{"compound": "Rb3CrTeF5", "space_group": "C2/m", "method": "r2SCAN+U", "calculated band gap [eV]": 2.0}